compound & case & method & remark & result \\
\hline
the reaction Ru(C2H5)Cp(CO)2* → Ru(C2H5)(CO)2* + (Cp)* on Ru(10-15) precovered with 8.9 NH per nm² & 1.69 nm² cell & RPBE//rev-vdW-DF2 & the barrier may be too high, as the path starts above the reactants' lowest state; only an estimate, as no saddle converged; the reactant is unbound in this method, so this means little & Ea from the adsorbed reactant 1.95 eV \\
reaction MoO2(acac)2* → MoO2(CH3C(O)CC(CH3)O)(acac)* + H* on Mo(110) precovered with 5.7 CH3 per nm² & 1.75 nm² cell, acac: acetylacetonate & optB88-vdW//rev-vdW-DF2 & the same calculation in rev-vdW-DF2 missed its lab check on clean surfaces' barriers & Ea from the adsorbed reactant 0.73 eV; transition-state energy referenced to the vapor-phase reactant -3.43 eV; transition-state destabilization relative to the clean surface, both energies referenced to the gas (positive = less stable) 1.85 eV \\
CH3NCH2* → CH3NCH* + H* step on a θ-CuAl2(101) slab with mixed Al/Cu termination & - & RPBE//rev-vdW-DF2 & - & Ea from the adsorbed reactant 0.99 eV; transition-state energy referenced to the vapor-phase reactant 0.30 eV \\
CH2CH(CH2)O* dissociation to CH2CH(CH)O* + H* at the (100) surface of iridium & - & RPBE//rev-vdW-DF2 & - & Ea from the adsorbed reactant 0.60 eV \\
CH2CHCH(CH2)O* dissociation to CH2CCH(CH2)O* + H* at the (100) surface of rhodium & - & r2SCAN+rVV10//rev-vdW-DF2 & the same calculation in rev-vdW-DF2 missed its lab check & Ea from the adsorbed reactant 0.73 eV \\
the reaction Al(acac)Cl2* → Al(acac)Cl* + Cl* on Al/Cu-terminated η2-CuAl(001) (axes b < c < a) & acac: acetylacetonate & optB88-vdW//rev-vdW-DF2 & the same calculation in rev-vdW-DF2 missed its lab check; the saddle has no imaginary mode on a rigid slab & Ea from the adsorbed reactant 0.01 eV; transition-state energy referenced to the vapor-phase reactant -2.59 eV \\
H atom transfer from adsorbed CH3CCH2 to the Al-terminated NiAl(100) surface, leaving CH3CCH* & - & r2SCAN+rVV10//rev-vdW-DF2 & the same calculation in rev-vdW-DF2 missed its lab check & Ea from the adsorbed reactant 0.56 eV \\
the reaction W(cyclo[CCHCHCHCHCH])* → W* + cyclo[CCHCHCHCHCH]* on Si-terminated tetragonal WSi2(112) precovered with 14.5 Si per nm² & 1.24 nm² cell & rev-vdW-DF2 & this method missed its lab check on clean surfaces' barriers; the surface itself rearranges; the layer rearranges into a higher form than its reference, and a lower one may exist; the search may have missed a lower arrangement of the layer & Ea from the adsorbed reactant 0.97 eV \\
TiF4* → TiF3* + F* on Si-terminated C54-TiSi2(111) with preadsorbed N(CH3)2 at 3.7 nm⁻² & 1.36 nm² cell & rev-vdW-DF2 & this method missed its lab check on clean surfaces' barriers; the saddle has no imaginary mode on a rigid slab; the surface itself rearranges; the layer rearranges into a higher form than its reference, and a lower one may exist & Ea from the adsorbed reactant 0.39 eV; transition-state energy referenced to the vapor-phase reactant 0.03 eV; transition-state destabilization relative to the clean surface, both energies referenced to the gas (positive = less stable) 0.08 eV \\
reaction Sc(Me-amd)Cp2* → ScCp2* + Me-amd* on Al/Sc-terminated Al3Sc(111) precovered with 6.9 H per nm² & 2.03 nm² cell, Me-amd: N,N'-dimethylacetamidinate & rev-vdW-DF2 & this method missed its lab check on clean surfaces' barriers; the search may have missed a lower arrangement of the layer; only an estimate, as no saddle converged; further bonds break past the saddle & Ea from the adsorbed reactant 1.09 eV \\
elementary step *NiI2 → *NiI + *I on the Ni/Si-terminated (010) facet of NiSi in the cell setting with b < a < c & - & r2SCAN+rVV10//rev-vdW-DF2 & the same calculation in rev-vdW-DF2 missed its lab check & Ea from the adsorbed reactant 0.08 eV \\
SiHCl3* → SiHCl2* + Cl* on the Si-terminated tetragonal MoSi2(112) surface with 1.8 C6H6/nm² preadsorbed & 1.65 nm² cell & optB88-vdW//rev-vdW-DF2 & the same calculation in rev-vdW-DF2 missed its lab check on clean surfaces' barriers; a lower path may have been missed; the saddle is mainly another motion than the bond's breaking & Ea from the adsorbed reactant 0.53 eV; transition-state energy referenced to the vapor-phase reactant -0.22 eV \\
Co(CH2CHCH2)(CO)3* → Co(CO)3* + CH2CHCH2* on H-precovered, Si-terminated CoSi2(111) (8.1 H/nm²) & 1.49 nm² cell & optB88-vdW//rev-vdW-DF2 & the same calculation in rev-vdW-DF2 missed its lab check on clean surfaces' barriers; the layer has a lower arrangement that the search missed; a lower path may have been missed & Ea from the adsorbed reactant 0.49 eV \\
H-elimination step cyclo[CH2CH2CH2CH2CH]* → cyclo[CH2CH2CH2CHCH]* + H* on an Cu(111) slab & - & r2SCAN+rVV10//rev-vdW-DF2 & the same calculation in rev-vdW-DF2 missed its lab check & Ea from the adsorbed reactant 0.46 eV \\
decomposition Al(N(CH3)2)3(a) → Al(N(CH3)2)2(a) + N(CH3)2(a) on pre-covered Al-terminated RuAl(100), 5.0 Cl nm⁻² & 1.61 nm² cell & rev-vdW-DF2 & this method missed its lab check on clean surfaces' barriers; the layer rearranges into a higher form than its reference, and a lower one may exist & Ea from the adsorbed reactant 1.48 eV \\
splitting of surface-bound MoF5 into adsorbed MoF4 and one fluorine adatom on the silicon-terminated (110) face of Mo3Si precovered with 17.7 molybdenum atoms per square nanometer & 1.35 nm² cell & rev-vdW-DF2 & this method missed its lab check on clean surfaces' barriers; an adsorbed state may be short-lived; it may split as it lands; further bonds break past the saddle & Ea from the adsorbed reactant 0.00 eV \\
splitting of surface-bound NbBr5 into adsorbed NbBr4 and one bromine adatom on the silicon-terminated (10-12) face of NbSi2 precovered with 7.8 chlorine atoms per square nanometer & 1.53 nm² cell & RPBE//rev-vdW-DF2 & the surface itself rearranges; an adsorbed state may be short-lived; the layer has a lower arrangement that the search missed; the layer rearranges into a higher form than its reference, and a lower one may exist; the reactant is unbound in this method, so this means little & Ea from the adsorbed reactant 1.51 eV \\
Ti(CH2)(CH3)(a) → Ti(CH3)(a) + CH2(a), Ti5Si3(0001), Si/Ti termination & - & RPBE//rev-vdW-DF2 & the program warned about an electronic state & Ea from the adsorbed reactant 0.11 eV \\
the reaction Al(N(CH3)2)Br* → Al(N(CH3)2)* + Br* on Al-terminated D023-ZrAl3(110) & - & rev-vdW-DF2 & this method missed its lab check & Ea from the adsorbed reactant 0.52 eV \\